Simulation summary

## TiMn2As4 (C2/m)
r²SCAN results
average atomic basin volume of titanium from Bader analysis: 10.2 Å3
average atomic basin volume of manganese from Bader analysis: 11.2 Å3
average atomic basin volume of arsenic from Bader analysis: 24.3 Å3

## O8 V2 Y1 Yb1 (I-4m2, No. 119)
r²SCAN results
average atomic basin volume of ytterbium from Bader analysis: 11.9 Å3
average atomic basin volume of yttrium from Bader analysis: 11.9 Å3
average atomic basin volume of vanadium from Bader analysis: 7.4 Å3
average atomic basin volume of oxygen from Bader analysis: 14.8 Å3

## Au8 Pd2 Sn1 (C2/m, No. 12)
r²SCAN results
average atomic basin volume of palladium from Bader analysis: 15.5 Å3
average atomic basin volume of gold from Bader analysis: 18.1 Å3
average atomic basin volume of tin from Bader analysis: 16.4 Å3

## Ag8 Se1 (I4/mmm, No. 139)
r²SCAN results
average atomic basin volume of silver from Bader analysis: 17.4 Å3
average atomic basin volume of selenium from Bader analysis: 21.3 Å3

## Ba3 Ca1 Cu6 La2 O13 (Cm, No. 8)
r²SCAN+U results
average atomic basin volume of barium from Bader analysis: 23.4 Å3
average atomic basin volume of calcium from Bader analysis: 11.3 Å3
average atomic basin volume of lanthanum from Bader analysis: 17.7 Å3
average atomic basin volume of copper from Bader analysis: 12.1 Å3
average atomic basin volume of oxygen from Bader analysis: 13.0 Å3

## FrAu (Cmcm)
r²SCAN results
average atomic basin volume of francium from Bader analysis: 44.4 Å3
average atomic basin volume of gold from Bader analysis: 38.5 Å3

## La2GeAs (Cmcm)
r²SCAN+rVV10 results
average atomic basin volume of lanthanum from Bader analysis: 24.3 Å3
average atomic basin volume of germanium from Bader analysis: 29.8 Å3
average atomic basin volume of arsenic from Bader analysis: 35.3 Å3

## Ca1 Cl6 Cs1 In1 (P312, No. 149)
r²SCAN+rVV10 results
average atomic basin volume of cesium from Bader analysis: 39.2 Å3
average atomic basin volume of calcium from Bader analysis: 13.1 Å3
average atomic basin volume of indium from Bader analysis: 13.6 Å3
average atomic basin volume of chlorine from Bader analysis: 34.5 Å3

## C9H12N6OS (P-1)
r²SCAN+rVV10 results
average atomic basin volume of carbon from Bader analysis: 7.5 Å3
average atomic basin volume of hydrogen from Bader analysis: 4.8 Å3
average atomic basin volume of oxygen from Bader analysis: 18.2 Å3
average atomic basin volume of nitrogen from Bader analysis: 14.7 Å3
average atomic basin volume of sulfur from Bader analysis: 28.3 Å3

## BaAu2GaSn (P4/nmm)
r²SCAN results
average atomic basin volume of barium from Bader analysis: 26.0 Å3
average atomic basin volume of gold from Bader analysis: 27.5 Å3
average atomic basin volume of gallium from Bader analysis: 16.8 Å3
average atomic basin volume of tin from Bader analysis: 24.8 Å3

## Cu1 Hf4 Ru1 (P4/mmm, No. 123)
r²SCAN results
average atomic basin volume of hafnium from Bader analysis: 17.6 Å3
average atomic basin volume of ruthenium from Bader analysis: 21.9 Å3
average atomic basin volume of copper from Bader analysis: 18.9 Å3

## C12H16O4 (P-1, No. 2)
r²SCAN+rVV10 results
average atomic basin volume of carbon from Bader analysis: 8.4 Å3
average atomic basin volume of hydrogen from Bader analysis: 6.2 Å3
average atomic basin volume of oxygen from Bader analysis: 15.4 Å3

## In1 Rh4 Zr3 (Pmma, No. 51)
r²SCAN results
average atomic basin volume of zirconium from Bader analysis: 13.2 Å3
average atomic basin volume of rhodium from Bader analysis: 20.6 Å3
average atomic basin volume of indium from Bader analysis: 17.0 Å3

## Ga1 La2 Mg1 S5 (Cmc2_1, No. 36)
r²SCAN results
average atomic basin volume of lanthanum from Bader analysis: 21.3 Å3
average atomic basin volume of magnesium from Bader analysis: 5.8 Å3
average atomic basin volume of gallium from Bader analysis: 12.5 Å3
average atomic basin volume of sulfur from Bader analysis: 27.2 Å3

## Pt4 Si2 Sr3 (C2/m, No. 12)
r²SCAN results
average atomic basin volume of strontium from Bader analysis: 18.9 Å3
average atomic basin volume of platinum from Bader analysis: 29.7 Å3
average atomic basin volume of silicon from Bader analysis: 14.2 Å3

## Ba6 O1 S1 Sn2 (Fm-3m, No. 225)
r²SCAN+rVV10 results
average atomic basin volume of barium from Bader analysis: 30.8 Å3
average atomic basin volume of tin from Bader analysis: 67.7 Å3
average atomic basin volume of oxygen from Bader analysis: 15.8 Å3
average atomic basin volume of sulfur from Bader analysis: 30.0 Å3